First-principles data

C13H11ClO3 in P21
functional: r2SCAN+rVV10
calculated direct band gap: 2.56 eV